amorphous In-Ga-O with In:Ga = 3:1, O atom (neighbours Ga at 1.88 Å (which has 4 O), In at 2.17 Å (5 O), In at 2.19 Å (6 O), In at 2.29 Å (6 O)), sample 5, generated by quenching, no defect introduced, smeared by 1 eV, energy axis anchored to the peak position measured for ZnO
functional: LAK with a full core hole on r²SCAN geometries
remark: not checked against measurements; a learned potential made the glass
peak cross-section of the O K-edge absorption (1st of 3 peaks): 1.13 Mb
peak cross-section of the O K-edge absorption (2nd of 3 peaks): 0.84 Mb
peak cross-section of the O K-edge absorption (3rd of 3 peaks): 0.50 Mb

monoclinic Ga2O3, F_{O}–Ca_{Ga}, charge +1, spin 1/2, on the O site with 3 Ga at a mean 1.91 Å and the Ga site with 6 O at a mean 2.00 Å, about C1 symmetry, nucleus: Ga with 4 O at 1.80 to 1.90 Å, 1.9 Å from the atom with the most spin
functional: PBEsol on HSE06 geometries
quadrupole coupling eQVzz/h of ⁶⁹Ga: 26.8 MHz
net spin on the atom (in its Voronoi cell): -0.003 electrons

α-quartz SiO2(10-10) (vicinal silanol density 7.6 nm⁻²), surface O atom (bonded to Si, and to W of the adsorbate; 0.1 Å above the adsorbate-free surface's top heavy atom) beside the adsorbed product of the step O-H* + WF6 → O-WF5* + HF, at a coverage of 0.76/nm²
functional: HSE06 ΔSCF on r²SCAN+rVV10 geometries
remark: its lab check passed, but had no case like this; the product may have lower forms
core-level O 1s binding energy (from the vacuum level of the adsorbate-free surface, calibrated to one measured line): 538.64 eV
core-level O 1s binding-energy shift (relative to the substrate's own line): 0.55 eV

zb-AlN:Sr,Sn with Sr on 25% and Sn on 25% of cation sites, zero stress, one Al24Sr12Sn12N48 special quasirandom structure (SQS)
functional: PBEsol
remark: not checked against measurements
energy relative to the wurtzite phase: 85.7 meV per formula unit

substitutional Sn at the Co site of the coincident-site heterointerface between Si-terminated CoSi2(111) and a two-layer graphene stack, interfacial area of 1.10 nm² per solute, 3:7 surface-cell matching, rotated 10.9°, strains of 0.1% and 0.1% applied to the graphene
functional: RPBE+D4
remark: the same calculation in r2SCAN missed its lab check; an idealized interface, with no sites tried inside the graphene
Rice-Wang change in the work of separation per solute atom (negative if embrittling) (solute on the CoSi2 fracture surface): -0.39 eV

HfO2 on In2O3 (both amorphous), N on O's site with added H (charge +6; 4.6 Å into the amorphous In2O3 from the interface; nearest its centre are O at 1.5 Å, H at 1.7 Å and N at 1.7 Å) in a stack
functional: PBEsol on HSE06 geometries
remark: atoms' shifts narrowly missed their lab check; one small model of the interface; includes a wider rearrangement of the stack; an unsure alignment; atoms move off their sites
initial-state O 1s binding-energy shift caused by the defect (one atom 2.6 Å from the defect's centre): 0.44 eV
initial-state In 3d binding-energy shift caused by the defect (one atom 2.7 Å from the defect's centre): 0.64 eV
initial-state In 3d binding-energy shift caused by the defect (one atom 2.9 Å from the defect's centre): 0.58 eV
initial-state In 3d binding-energy shift caused by the defect (one atom 3.1 Å from the defect's centre): 0.08 eV
initial-state In 3d binding-energy shift caused by the defect (one atom 3.2 Å from the defect's centre): 0.24 eV
initial-state In 3d binding-energy shift caused by the defect (one atom 3.3 Å from the defect's centre): 0.28 eV

ZnTe (F-43m), Ni on Zn's site, net spin 2 μB at charge 0 and 1 μB at charge -1
functional: r²SCAN
remark: such values missed their lab check
relaxation energy (charge 0, from the geometry of charge -1): 0.14 eV
Huang Rhys factor (charge 0, from the geometry of charge -1): 12
effective phonon energy (charge 0, along the 0/-1 configuration coordinate): 11 meV
relaxation energy (charge -1, from the geometry of charge 0): 0.14 eV
Huang Rhys factor (charge -1, from the geometry of charge 0): 11
effective phonon energy (charge -1, along the 0/-1 configuration coordinate): 11 meV

amorphous InGaZnO4 with 6.9 OH per nm², band of the symmetric N-C stretch of CH3 bonded to N (one mode per cell) at the reacting site before the step O-H* + O-SiMe2(NMe2)* → (O)2SiMe2* + HNMe2 (earlier: SiMe2(NMe2)2 binds at O-H and loses NMe2 as HNMe2), 1.2 nm² cell
functional: rev-vdW-DF2
remark: such values missed their lab check in r2SCAN+rVV10; one small patch, and a learned potential made the glass
harmonic wavenumber: 918 cm-1

the reactant complex of the gas-phase protolysis Ir(cod)Cp + HCOOH → Ir(HCOO)(cod) + CpH, singlet; cod: 1,5-cyclooctadiene
functional: PW6B95-D3(BJ)//ωB97X-D3(BJ)
remark: not checked against measurements
enthalpy at 298 K relative to the separated reactants: -34.4 kJ/mol

2×1-reconstructed clean Si(001) surface at +1.5% biaxial in-plane strain, neutral In atom on Si's site, surface cell area 2.44 nm²
functional: HSE06-D3(BJ)//r²SCAN+rVV10
remark: r2SCAN+rVV10 missed its lab check; a bare dimer is flat rather than buckled in some state; includes a rearrangement of the surface; its electronic state is in doubt; may include the trapping of the dopant's carrier; on this stretched face a flat dimer may be lower
segregation energy from the ninth atomic layer to the second atomic layer (negative if favourable): -1.01 eV
segregation energy from the ninth atomic layer to the third atomic layer (under a dimer row) (negative if favourable): -0.93 eV
segregation energy from the ninth atomic layer to the fourth atomic layer (under a dimer row) (negative if favourable): -0.71 eV

an O vacancy with added H near the interface of Al2O3 on GaN(0001), 1.1 Å into the amorphous Al2O3 from interface 1, the Ga face, (0001), of GaN against Al2O3
functional: HSE06
remark: one site in one model; includes a wider rearrangement of the stack; a lower structure may be missing; not checked against measurements
passivation reaction energy (negative if exothermic) exchanging atoms with H2 molecules (Fermi level at mid-gap of GaN): -0.33 eV

zinc-blende InP (F-43m), O on P's site next to O on P's site, charge 0, C2v symmetry, atom: one of the defect's two O, with 3 In as neighbours
functional: r²SCAN
on-site force constant (stiffest axis, with all other atoms held): 8.66 eV/Å²
on-site force constant (middle axis, with all other atoms held): 7.33 eV/Å²
on-site force constant (softest axis, with all other atoms held): 1.94 eV/Å²

non-polar Pbcn phase of HfO2 with 3.12% of the cations replaced by Mg and 3.12% by W, zero stress, one Hf30MgWO64 special quasirandom structure (SQS)
functional: r²SCAN
remark: not checked against measurements
shortest edge of the pseudocubic cell: 4.893 Å
middle edge of the pseudocubic cell: 5.214 Å
longest edge of the pseudocubic cell: 5.736 Å

bare TiO2(110) in the rutile structure, band of the Mo-O stretch of O bonded to Mo (one mode per cell) at the reacting site after the step MoO2Cl2 → MoO2Cl* + Cl*, 1.1 nm² supercell
functional: rev-vdW-DF2
remark: not checked against measurements; the product may have lower forms
infrared intensity (per cell, field normal to the surface): 68 km/mol

single Zr adatom at an A step (with a square microfacet) of Al(111)
functional: transition-state theory on r²SCAN+rVV10
remark: this method missed its lab check on barriers; the adatom is metastable, as it's lower once it enters or rearranges the surface
rate per path of hopping on the terrace (25 °C): 7.1e+09 s⁻¹
rate per path of hopping on the terrace (100 °C): 2.2e+10 s⁻¹
rate per path of hopping on the terrace (250 °C): 8.1e+10 s⁻¹

amorphous mixed oxide of indium, gallium and zinc in the atomic proportions 5:1:6, O atom (bonded to 1 In, 1 Ga and 2 Zn at 1.86 to 2.24 Å), non-defective cell, melt-quench realization 5
functional: r²SCAN
remark: such values missed their lab check; a learned potential made the glass
quadrupole coupling C_Q of ¹⁷O: -3.89 MHz
field-gradient asymmetry η: 0.32

monoclinic ZrO2 (P21/c), Nb on Zr's site next to interstitial H, in its lowest form at each charge
functional: r²SCAN
remark: the supercell may bias an open shell's anisotropy; not checked against measurements
lowest principal value of the elastic dipole (positive if it expands the crystal) (charge +1, Fermi level at the valence band top): -5.4 eV
middle principal value of the elastic dipole (positive if it expands the crystal) (charge +1, Fermi level at the valence band top): -3.0 eV
highest principal value of the elastic dipole (positive if it expands the crystal) (charge +1, Fermi level at the valence band top): 1.7 eV

4H-SiC (P63mc), Ir on Si's site, 4H polytype, charge -2, spin 3/2, on the hexagonal site of Si, about C3v symmetry, nucleus: Ir with 4 C at 2.06 to 2.08 Å, part of the defect and with the most spin
functional: DD-PBE0 on HSE06 geometries
remark: transition-metal guests' couplings missed their lab check; much of the isotropic part may be the PAW potential's error; the PAW potential made test molecules' isotropic parts too large; the orbital term is left out, and may be large; the isotropic part lacks core polarization
isotropic ¹⁹³Ir hyperfine coupling a: -26.0 MHz

MgO, Pb_{Mg} defect, charge state +2, free-carrier scattering neglected, defect concentration 1 × 10²⁰ cm⁻³
functional: HSE06 (partly with r²SCAN force constants) + T-matrix and Boltzmann transport
remark: the same calculation in r2SCAN missed its lab check on dopants that give free carriers; the defect's scattering is probably a little low
mean phonon-defect scattering rate (2 THz): 8.8 ns⁻¹
mean phonon-defect scattering rate (3 THz): 150 ns⁻¹
mean phonon-defect scattering rate (4 THz): 450 ns⁻¹
mean phonon-defect scattering rate (6 THz): 97 ns⁻¹
mean phonon-defect scattering rate (8 THz): 96 ns⁻¹
mean phonon-defect scattering rate (12 THz): 210 ns⁻¹

WO2Cl2 adsorbed on (112)-oriented, Si-terminated tetragonal WSi2 after prior adsorption of 5.6 I atoms/nm², 1.24 nm² surface supercell
functional: rev-vdW-DF2
remark: this method missed its lab check on clean surfaces; the surface itself rearranges; the layer rearranges into a lower form than its reference; an adsorbed state may be short-lived; may include a further rebuilding of the surface
adsorption energy (negative if bound): -1.25 eV

bare W(110) slab, C atom (bonded to H and 2 C, and to 2 W of the surface) of intact adsorbed benzaldehyde, at a coverage of 0.88/nm²
functional: r²SCAN ΔSCF on r²SCAN+rVV10 geometries
remark: its lab check passed, but had no case like this
core-level C 1s binding energy (from the Fermi level, calibrated to one measured line): 284.60 eV

first transition state in the aqueous cleavage of the Si-B bond of SiH2(OH)-BH3⁻ (a cluster model of boron-doped silicon) by NH2O⁻, 3 further explicit waters, etchant at 1 mol/L, direct path with no adduct; at this point: H transfer
functional: B3LYP-D4/C-PCM
remark: continuum solvation is poor at so high a charge
Si-B distance (bond to the leaving group): 2.098 Å
magnitude of the imaginary frequency: 1196 cm-1

wurtzite AlN alloyed with Sr and Ge at 25% and 25% of the cation sites, respectively, zero stress, one Al24Sr12Ge12N48 special quasirandom structure (SQS)
functional: HSE06
remark: the same calculation in r2SCAN+rVV10 missed its lab check
electromechanical coupling kt²: 1.4 %

polar Pca2_1 HfO2(111) slab between the (0001) faces of two rhenium electrodes shorted together, thickness 6 cation layers, hcp-Re strained to the film's in-plane lattice, single domain, abrupt interfaces, cubic fluorite as the polarization reference
functional: RPBE on r²SCAN+rVV10 geometries
remark: not checked against measurements
out-of-plane electric field in the film (negative if it opposes the polarization): 1.3 MV/cm

reaction Hf(NH2)CpCl2* → HfCp(NH)Cl2* + H* on Hf/N-terminated HfN(100)
functional: harmonic transition-state theory on optB88-vdW//rev-vdW-DF2
remark: the same calculation in rev-vdW-DF2 missed its lab check on barriers; the barrier may be too low, as DFT didn't follow the whole path
log10 of the forward rate constant in s⁻¹ (200 °C): 0.9
log10 of the forward rate constant in s⁻¹ (300 °C): 3.2
log10 of the forward rate constant in s⁻¹ (400 °C): 4.7
log10 of the backward rate constant in s⁻¹ (300 °C, per site at unit coverages): -0.5

In-As bond oxidation by H2O2 + H3O⁺ (aqueous, In(OH)2(H2O)-AsH2 cluster as a model for InAs), +3 explicit H2O, [etchant] = 1 mol/L, preassociated, alternative to the lowest path, stepwise oxidation
functional: ωB97M-V/SMD//B3LYP-D4
remark: this method missed its lab check; the vibrations don't confirm a saddle; probably too high, as this functional overestimates saddles with a long O-O bond; the metal has fewer neighbors than in many solids, so may react far more easily than its film; the metal may hold too few waters; ωB97M-V's barriers on metals are below measured ones
Gibbs energy barrier at 25 °C (largest rise from the reactants or any minimum reached first): 110.9 kJ/mol

orthorhombic TiSi2 (Fddd), randomly placed Ga atoms on Si sites, Si-site fraction 18%, overall site fraction 11.9/100
functional: PBEsol
density of states at the Fermi level: 0.49 states/(eV atom)

commensurately strained Al0.25Ga0.75N on (0001) GaN, N atom (bonded to 1 H at 1.00 Å and 3 Ga at 1.96 Å; bonded to the added H; 3.9 Å into the GaN from the interface at the Ga face (0001) of GaN) at interstitial H (charge +1; 5.0 Å into the GaN from the interface at the Ga face (0001) of GaN) in a stack
functional: r²SCAN ΔSCF on HSE06 geometries
remark: atoms' shifts narrowly missed their lab check; one small model of the interface; the alloy is an ordered stand-in
core-level N 1s binding-energy shift (relative to the same atom without the defect): 1.25 eV

metal-insulator-metal stack of monoclinic (010) ZrO2 with (001) TiN electrodes and an additional oxygen dose of 5.5 × 10¹⁴ atoms/cm², O atom (bonded to 3 Zr at 2.02 to 2.12 Å; 3.5 Å from the defect's centre; 4.2 Å into the monoclinic ZrO2(010) from the electrode's outer plane) at interstitial F (2.1 Å into the monoclinic ZrO2(010) from the electrode's outer plane) in a stack
functional: r²SCAN ΔSCF
remark: atoms' shifts narrowly missed their lab check; one small model of the interface; includes a wider rearrangement of the stack
core-level O 1s binding-energy shift (relative to the same atom without the defect): 0.33 eV

amorphous In-Zn oxide (In:Zn = 2:1), Zn atom (bonded to 5 O; 3.39 Å from the defect) at an O vacancy holding one H (charge +1; as H on metal; the missing O was bonded to 3 In; nearest metals In at 2.0 Å, In at 2.3 Å, In at 2.4 Å, In at 3.1 Å and In at 3.2 Å)
functional: r²SCAN
remark: such values missed their lab check; a learned potential made the glass; the structure isn't a minimum in HSE06
quadrupole coupling C_Q of ⁶⁷Zn: 21.3 MHz
field-gradient asymmetry η: 0.68

cyclo[CCCH2CH2CCCH2CH]* → cyclo[CCCH2CH2CCCHCH]* + H* on Ir(100)
functional: optB88-vdW//rev-vdW-DF2
remark: the same calculation in rev-vdW-DF2 missed its lab check
activation barrier from the adsorbed reactant: 1.18 eV

hydrogen interstitial defect in a-In-Ti-O, In/Ti = 5/1, mean over 10 sites with 3 In around the hydroxyl's O, Fermi level at the conduction band minimum, against ½H2
functional: HSE06
remark: a learned potential made the glass; not checked against measurements; single trapped electrons weren't searched, and may be lower in hybrids
formation energy (charge +1): -0.72 eV